First-principles data

## (111)-oriented polar orthorhombic HfO₂ (space group Pca2_1) between short-circuited (0001)-oriented ruthenium electrodes, 6 cation planes thick, hcp Ru strained to fit the film, abrupt single-domain model, polarization counted from cubic fluorite, with 1/2 O added and 1/2 H added for each outermost cation at its top interface, polarized away from the top interface, at the interface that the polarization points away from
r²SCAN+rVV10 results
remark: not checked against measurements
N_contacts/A for Hf(film)–Ru(electrode): 20.1 per nm²
min. contact length (film Hf to electrode Ru): 3.46 angstrom
average Hf–Ru contact length (Hf in the film, Ru in the electrode): 3.72 angstrom